Computed values

According to r²SCAN, HgZn3Se2Te2 in Pm has an average volume per atom of 27.2 Å3/atom. According to r2SCAN+D3(BJ), IO2F in Cc (+2% biaxial strain in the (010) plane) (remark: doubtful: it relaxed to a cell whose proportions differ from the given one's by over 8%) has an average volume per atom of 15.9 Å3/atom. At the r2SCAN+D3(BJ) level, NS in P2_1/c (at a pressure of 1.5 GPa) shows an average volume per atom of 15.5 Å3/atom. According to PET-OMAD-S (machine-learned potential), GaBN2 in P-4m2 has an average volume per atom of 8.4 Å3/atom. At the HSE06+D3(BJ) level, Bi2S2Te in Cm shows an average volume per atom of 27.0 Å3/atom. At the r2SCAN+rVV10 level, Zr2V2CN3 in Cmmm shows an average volume per atom of 10.7 Å3/atom. At the r²SCAN level, Cu2CdGeTe4 in I-42m (at a pressure of 0.5 GPa) shows an average volume per atom of 28.4 Å3/atom. At the N12 level, Ga4B2As3Sb3 in P3m1 ((0001)-plane biaxial strain: +0.5%) shows an average volume per atom of 22.5 Å3/atom.